PET-OMAD-S (machine-learned potential) gives monoclinic Ge7S2Se2Te3 in C2/m a bulk modulus of 51 GPa.
PBEsol predicts that cubic Pd2Si in Fm-3m has a bulk modulus of 182 GPa.
optPBE-vdW predicts that tetragonal FeRh3Al2 in P4/mmm has a bulk modulus of 191 GPa.
MACE-MPA-0+D3(BJ) (machine-learned potential) gives AgBa2ReO6 in Fm-3m a bulk modulus of 100 GPa.
MACE-MPA-0 (machine-learned potential) gives rhombohedral Zr3Mg2 in R-3m a bulk modulus of 71 GPa.
PBEsol predicts that orthorhombic MgCdO2 in Pmmn has a bulk modulus of 151 GPa.
PET-OMat-S (machine-learned potential) gives hexagonal Ta2NiAl3 in P63/mmc a bulk modulus of 168 GPa.
PET-MAD-S 1.6+D3(BJ) (machine-learned potential) gives tetragonal Ag2CdPbS4 in I-42m a bulk modulus of 55 GPa.
PET-OMat-S (machine-learned potential) predicts that tetragonal NbTi2Ru in P4/mmm has a bulk modulus of 161 GPa.
PET-OMAD-S (machine-learned potential) predicts that trigonal Ca2SnSe3 in P-3m1 has a bulk modulus of 51 GPa.
PET-OMat-S (machine-learned potential) gives Ti3TaC2As2 in P3m1 a bulk modulus of 177 GPa.
PBEsol predicts that trigonal Mg2STe in P3m1 has a bulk modulus of 44 GPa.